{"formula": "manganese vanadium oxide (MnV2O5)", "sg": "Cmcm", "xc": "r²SCAN", "K_0 [GPa]": 171}
{"formula": "TaNbC2", "sg": "C2/m", "xc": "r²SCAN", "K_0 [GPa]": 325}
{"formula": "Cu2GaAlSe4", "sg": "I-4", "xc": "r2SCAN+rVV10", "K_0 [GPa]": 74}
{"formula": "manganese titanium sulfide (MnTi2S6)", "sg": "C2/m", "xc": "r²SCAN", "K_0 [GPa]": 27}
{"formula": "silver tin fluoride (AgSnF6)", "sg": "P-1", "xc": "r²SCAN", "K_0 [GPa]": 23}
{"formula": "AuAsS", "sg": "Pca21", "xc": "r2SCAN+D4", "K_0 [GPa]": 43}
{"formula": "CsCl-type RhGa", "xc": "r²SCAN", "K_0 [GPa]": 211}
{"formula": "hafnium niobium nitride (HfNbN)", "sg": "P4/nmm", "xc": "r²SCAN", "K_0 [GPa]": 220}
{"formula": "inverse trirutile Cr2WO6", "sg": "P42/mnm", "xc": "r2SCAN+U", "K_0 [GPa]": 233}
{"formula": "titanium silicide (TiSi)", "sg": "Fm-3m", "xc": "r²SCAN", "K_0 [GPa]": 118}
{"formula": "yttrium titanium nitride (Y2TiN3)", "sg": "I4/mmm", "xc": "r²SCAN", "K_0 [GPa]": 181}
{"formula": "actinium nitride (AcN)", "sg": "Fm-3m", "xc": "r²SCAN", "K_0 [GPa]": 112}